DFT results

Na$_{2}$AgTlF$_{6}$ (space group R3), at a pressure of 7.5 GPa | HSE06 | calculated E$_{g}$ (direct): 2.813 eV
Ba$_{2}$TiSnO$_{6}$ (space group P4/mmm), sheared by +5.4% between the [001] and [110] axes | GLLB-SC | calculated E$_{g}$ (direct): 4.928 eV
In4GaAlN6 (space group P3) | HSE06@PBE | calculated E$_{g}$ (direct): 1.417 eV
SnCl$_{3}$F$_{3}$Si (space group C2/m) | DD-r2SCANH | calculated E$_{g}$ (direct): 6.627 eV
Cu$_{3}$AuS$_{2}$ (space group R32), uniaxial strain ∥ [0001]: +4.5% | LMBJ | calculated E$_{g}$ (direct): 1.654 eV
Hf$_{2}$TeSH$_{2}$Br$_{2}$ (space group Pm) | DD-RSH-CAM | calculated E$_{g}$ (direct): 2.599 eV | median optical excitation energy: 6.148 eV
Sr$_{2}$TiPtO$_{6}$ (space group Fm$\bar{3}$m) | HSE06 | calculated E$_{g}$ (direct): 2.675 eV | median optical excitation energy: 7.201 eV
rock-salt calcium oxide (space group Fm$\bar{3}$m) | QSGW | calculated E$_{g}$ (direct): 7.900 eV; vs measured: smallest direct gap 6.88 eV (NaCl structure, 2 K, at X)
La$_{3}$NbO$_{7}$ (space group Cmcm), sheared by +2.4% between the [001] and [100] axes | r²SCAN | calculated E$_{g}$ (direct): 3.465 eV
lithium hexafluoroplatinate(IV) (Li$_{2}$PtF$_{6}$) (space group Fm$\bar{3}$m) | HSE06 | calculated E$_{g}$ (direct): 4.791 eV
Ga$_{3}$Al$_{5}$PAs$_{7}$ (space group Pm), [001] axis strained by +1.6%, remaining dimensions unchanged | HSE06 | calculated E$_{g}$ (direct): 1.869 eV | E$_{strain}$: 2.569 meV/atom | uniaxial stress σ (positive in tension): 2.345 GPa
MgZn$_{3}$Hg$_{2}$S$_{6}$ (space group P1) | r2SCAN+SOC | calculated E$_{g}$ (direct): 1.710 eV